## orthorhombic WPt<sub>5</sub> in Cmmm
optB88-vdW results
D(E) averaged from about 0.2 eV below to about 0.2 eV above E<sub>F</sub>: 0.931 states/eV per atom

## wurtzite GaN in P63mc, Re substituting for Ga, 2.78% Re
r2SCAN+D3(BJ)-ATM results
remark: doubtful
total spin magnetic moment of the cell: 0.111 Bohr magnetons
max. atomic spin moment m<sub>s</sub>: 0.059 Bohr magnetons

## Pt3Zn2, (0001) film, about 11 Å thick ({111} on the underlying cubic axes), with Ir for the outermost Pt
sX-LDA results
computed energy band gap: 0.00 eV

## SrPdSi3 in I4mm, (100) surface, 4.3 Å film
DFT (PBEsol) results
surface energy σ: 1.06 J/m²

## orthorhombic K<sub>3</sub>NbO<sub>2</sub>S<sub>2</sub> in Fmm2, (110)-oriented surface, film thickness 17.2 Å
HSE06 hybrid DFT results
computed energy band gap: 3.81 eV

## hexagonal CaMg<sub>14</sub>Zr in P-6m2, Zr<sub>Mg</sub><sup>0</sup> (next to 10 Mg and 2 Zr), 32-site supercell, all Δμ = 0 relative to the elemental phases
DFT-LDA results
remark: doubtful: it includes the strain energy of another functional's geometry
formation energy E<sub>f</sub>: 0.51 eV

## monoclinic Ga<sub>4</sub>Al<sub>3</sub>P<sub>3</sub>Sb<sub>4</sub> in Cm, Ge<sub>P</sub> (site 1 of 3), 1 in every 9 substituted
HSE06 hybrid DFT results
computed largest E<sub>g</sub> near the Fermi energy: 0.300 eV
computed ε(lowest unoccupied) − ε(highest occupied): 0.000 eV

## BaRhIrSn2 in P4/nmm
SevenNet-0 (machine-learned potential) results
C<sub>44</sub>: 9.05 GPa
Voigt-Reuss-Hill Poisson ratio ν<sub>VRH</sub>: 0.427
speed of sound (longitudinal, polycrystalline): 3.400 km s⁻¹
S-wave velocity of the polycrystalline material: 1.213 km s⁻¹
θ<sub>D</sub> from elastic constants: 141.8 K